Calculated properties

[HSE] monoclinic BiSnY4S2 in #10: cell volume per atom = 26 Å^3/atom